Computed values

We ran PBE on the TaTe$_{4}$ (100) surface in P4/mcc, #124 (6.6 Å thin film) and found that its WF is 4.8 eV.